{"formula": "Hf(OiPr)4 adsorbed on hydroxylated α-Al2O3(0001), with 15.3 bridging OH per nm²", "case": "coverage 0.73 per nm², intact", "xc": "ωB97M-V//r2SCAN+rVV10", "remark": "not checked against measurements; counts from the monomer, though the vapour can be largely dimers", "adsorption energy E_ads (negative = exothermic) [eV]": -2.34}
{"formula": "Sn on Ta's site in amorphous Ta50N32O18", "case": "mean over sites", "xc": "r2SCAN", "remark": "not checked against measurements; a learned potential made the glass; some hops differ from the host atom's; sites were chosen for an easy hop of the host's atom", "defect-pair binding energy with a neighbouring V_Ta (positive: attractive, negative: repulsive) [eV]": 0.50}
{"formula": "V_O in an Mo(110)/a-SiO2/Mo(110) stack with 1.8 extra O atoms per nm²", "case": "in amorphous SiO2, 3.6 Å from the outermost electrode layer at interface 2, site with 2 Si nearest neighbours, areal density 8.9×10¹³ cm⁻²", "xc": "HSE06", "remark": "one site in one model", "ΔN_Bader of the electrode due to the defect (positive for electrons gained)": -0.04, "d_min(Si–Si) across the vacancy [angstrom]": 2.52}
{"formula": "gas-phase dissociation SiMeI2 → SiMeI + I", "xc": "ωB97M-V//ωB97X-D3(BJ)", "remark": "not checked against measurements", "bond dissociation energy at 0 K [eV]": 1.75}
{"formula": "metathesis reaction TaCl5 + Al(C2H5)3 → Ta(C2H5)Cl4 + Al(C2H5)2Cl in the gas phase", "xc": "r2SCAN-D4//ωB97X-D3(BJ)", "remark": "not checked against measurements", "enthalpy change from reactants to products at 298 K [kJ/mol]": -53.0}
{"formula": "an isolated pair of neutral Nb and Ag atoms", "case": "lowest electronic state found, head-on collision, by centre-of-mass energy", "xc": "scalar-relativistic Hartree-Fock", "remark": "not checked against measurements", "minimum internuclear distance at a collision energy of 1 eV [angstrom]": 2.331, "minimum internuclear distance at a collision energy of 3 eV [angstrom]": 2.093, "minimum internuclear distance at a collision energy of 10 eV [angstrom]": 1.767, "minimum internuclear distance at a collision energy of 30 eV [angstrom]": 1.460, "minimum internuclear distance at a collision energy of 100 eV [angstrom]": 1.162, "minimum internuclear distance at a collision energy of 300 eV [angstrom]": 0.922}
{"formula": "the gas-phase dissociative ionization e⁻ + Si(vinyl)3 → Si(vinyl)2⁺ + C2H3 + 2 e⁻", "xc": "B2GP-PLYP-D3(BJ)//ωB97X-D3(BJ)", "remark": "not checked against measurements", "thermodynamic threshold (T = 0 K) [eV]": 10.53}
{"formula": "amorphous multicomponent oxide with In, Ga and Zn cations in a mole ratio of 4:1:1", "case": "O atom (bonded to 2 In, 1 Ga and 1 Zn; 3.04 Å from the defect) at an O vacancy holding two H (charge +2; as one H on metal and a hydroxyl; the missing O was bonded to 2 In, 1 Ga and 1 Zn; nearest metals In at 1.6 Å, Ga at 2.4 Å, In at 2.5 Å, Zn at 2.8 Å and In at 3.7 Å)", "xc": "r2SCAN", "remark": "not checked against measurements; a learned potential made the glass; without the cell's charged background, about 0.2 eV higher per unit of positive charge; with the core hole its sign may differ", "initial-state chemical shift of the O 1s binding energy from its mean in the defect-free film [eV]": 0.17, "defect-induced initial-state shift in the O 1s binding energy of the same atom [eV]": -0.02}
{"formula": "initially bare NiSi(010), in the setting Pnma, whose b is the shortest axis, after adsorbing 0.9 H per nm²", "case": "1.13 nm² cell", "xc": "r2SCAN+rVV10", "remark": "the starting surface has a lower form", "mean Bader charge of added H bonded to 1 Si [e]": -0.68, "mean H-Si bond length for added H bonded to 1 Si [angstrom]": 1.497}
{"formula": "In3AlAs4", "sg": "P-43m, #215", "case": "S_As defect, alloy with an ordered atomic arrangement", "xc": "r2SCAN+rVV10 with HSE06 band edges + a hydrogenic model with r2SCAN's band mass", "remark": "spin-orbit coupling matters here, and is left out; this method missed its lab check", "(+1/0) CTL above the VBM [eV]": 1.03, "(+1/0) CTL below the CBM [eV]": 0.01}
{"formula": "diamond(111) with each topmost C atom bonded to one H atom", "case": "band of the antisymmetric Si-C stretch of CH3 bonded to Si (mixed with the rock of CH3 bonded to Si; 2 modes per cell) at the reacting site after the step C-H* + SiMe3(NMe2) → C-SiMe3* + HNMe2, slab model with a cell area of 0.9 nm²", "xc": "PBEsol", "remark": "not checked against measurements; the product may have lower forms", "surface-normal component of the infrared intensity per cell [km/mol]": 0.0}
{"formula": "bare W(110) surface", "case": "tetrakis(dimethylamido)hafnium adsorbed on a full inhibitor layer of pyridine (bound by pyridine → C5H4N* + ½ H2; 4.7 per nm²), less one molecule per cell,, 1.48 nm² periodic slab model", "xc": "r2SCAN+rVV10", "remark": "not checked against measurements", "molecular adsorption energy (negative if bound) [eV]": -1.15}
{"formula": "P21/c monoclinic phase of Hf0.5Zr0.5O2 with Ti dopants occupying 6.25% of cation sites", "case": "epitaxially strained to the (111) plane of the polar phase at -1% biaxial strain, in its own lowest-energy orientation, single Hf15Zr15Ti2O64 SQS", "xc": "r2SCAN+rVV10", "remark": "the monoclinic phase is strongly distorted", "crystal volume per cation-sublattice site [Å3]": 34.60, "average biaxial film stress σf (compressive negative) [GPa]": -0.2}
{"formula": "a-InGaO (In:Ga = 1:2)", "case": "O atom (bonded to 2 In and 2 Ga at 1.92 to 2.32 Å), defect-free, melt-quenched sample 2", "xc": "r2SCAN with semicore states", "remark": "such values missed their lab check; a learned potential made the glass", "¹⁷O quadrupole coupling constant (C_Q) [MHz]": 3.35}
{"formula": "non-crystalline SiO2 with 4.1 surface OH groups per square nanometer", "case": "tetrakis(dimethylamido)zirconium adsorbed, surface cell area 1.45 nm², p = 10 Pa", "xc": "transition-state theory on optB88-vdW//r2SCAN+rVV10", "remark": "not checked against measurements; one patch of a glass that a learned potential made; the slab has a lower form", "common logarithm of the fraction of sites occupied by the intact molecule at equilibrium at 250 °C, disregarding reactions": -2.8}
{"formula": "reaction Ni(cyclo[C(CHCH3)CHCHCHCH])(EtCp)* → Ni(EtCp)* + cyclo[C(CHCH3)CHCHCHCH]* on Ni(111)", "xc": "r2SCAN+rVV10//rev-vdW-DF2", "remark": "this method puts whole depositions too far uphill; its magnetic state may differ from rev-vdW-DF2's", "energy change of the surface reaction, each species adsorbed on its own [eV]": -0.16}